First-principles data

Calculations on vacancy-mediated migration of Ga in Nb<sub>2</sub>N (P-31m, trigonal) (on Nb's site, paired with a vacancy of Nb) with r2SCAN (remark: this method missed its lab check) yield an extrinsic diffusion activation energy (fixed vacancy concentration) of 2.73 eV.